Simulation summary

- amorphous indium zinc oxide with an atomic In:Zn ratio of 5:1, O atom (bonded to 4 In; 2.88 Å from the defect) at an O vacancy holding one H (charge +1; as H on metal; the missing O was bonded to 4 In; nearest metals In at 2.0 Å, In at 2.2 Å, In at 2.8 Å, In at 3.0 Å and In at 3.6 Å): r2SCAN meta-GGA (remark: not checked against measurements; a learned potential made the glass; without the cell's charged background, about 0.2 eV higher per unit of positive charge; with the core hole its sign may differ) O 1s binding energy shift in the initial-state approximation, relative to the O mean in the pristine film 0.38 eV, O 1s BE shift (initial state only, same atom, defective minus pristine) -0.01 eV
- the gas-phase dissociative ionization e⁻ + TeH(NEtMe) → Te(NEtMe)⁺ + H + 2 e⁻: CCSD(T)//ωB97X-D3(BJ) (remark: not checked against measurements; a ground state's spin is unsure) 0 K thermochemical limit for the reaction 9.79 eV
- indium arsenide (F-43m), P_As at the ISF on the (111) plane, charge state 0: HSE06 on r²SCAN geometries (VASP) (remark: not checked against measurements) segregation energy at the site closest to the fault plane (negative = bound) -0.001 eV, segregation energy at the lowest-energy site near the fault (negative = bound) -0.001 eV
- Cl⁻ production by DEA to gas-phase IrCl(OH) with Ir(OH) as the neutral fragment: ωB97M-V//ωB97X-D3(BJ) (remark: not checked against measurements) 0 K thermochemical limit for the reaction 0.44 eV
- stepped 4H-SiC(000-1) surface with bilayer steps, H-terminated except at the reaction site, reaction SiH3CH3(g) → SiH2CH3* + H* (dissociative adsorption; SiH2CH3 goes to the C atom and H to the Si atom) at an atom of a step's edge and a top atom bonded to it (bare Si and bare C), 2.62 nm² supercell: r²SCAN+rVV10 d(Si–C) at the TS (bond formed) 2.69 angstrom, d(H–Si) at the TS (bond formed) 1.70 angstrom, TS bond length of the Si–H bond that is cleaved 1.63 angstrom, lower bound on the imaginary frequency of the transition state 130 cm^-1
- gaseous TiCp(NH2)⁻, doublet, anion of: amido(cyclopentadienyl)titanium: ωB97X-D3(BJ) (remark: a ground state's spin is unsure; more diffuse functions might bind the anion more; the ion is at best metastable) zero-point energy correction 2.916 eV
- amorphous Ga2O3 containing an O_i defect, where at net charge 0 the defect is a peroxide dumbbell, its two O ends bound to Ga at 2.07/2.08 Å and 1.92/1.96 Å respectively: DD-PBE0 (remark: a learned potential made the glass; not checked against measurements, and a related check on crystals missed; a single hole may be bound too weakly; one site in one model) (0/−) level's depth below the conduction band minimum 1.73 eV, (−/2−) level's depth below the conduction band minimum 2.39 eV, (0/−) level relative to the valence band maximum 3.00 eV, (−/2−) level relative to the valence band maximum 2.34 eV
- cobalt monosilicide (P2_13), suspended (100)-oriented film, 0.66 nm in thickness,, 12 atomic layers thick, Co/Si termination on both sides, each cut 0.87 Å above the adjacent Co/Si layer, ordered O adsorption on the top side at a coverage of 5.2 atoms/nm²: PBEsol on rescaled r²SCAN geometries (remark: not checked against measurements) oxygen adsorption energy ΔE_ads per adatom (referenced to ½ O2, negative if favorable, without zero-point correction) -2.75 eV